Computed values

r2SCAN+rVV10 with HSE06 band edges gives the Si_i defect in 2H-WSe2 (remark: further charges may be stable) a (2+/0) defect level above the top of the valence band of 0.73 eV, a (2+/0) defect level below the bottom of the conduction band of 0.77 eV, a (0/-) defect level above the top of the valence band of 0.77 eV, a (0/-) defect level below the bottom of the conduction band of 0.73 eV, a (-/2-) defect level above the top of the valence band of 0.86 eV and a (-/2-) defect level below the bottom of the conduction band of 0.64 eV.
PBE0 predicts that the F_O defect in wurtzite BeO has a (+/-) defect level above the top of the valence band of 8.19 eV.